{"formula": "GaCs3O3", "sg": "P21/c", "xc": "r2SCAN", "E_form [eV atom⁻¹]": -1.70}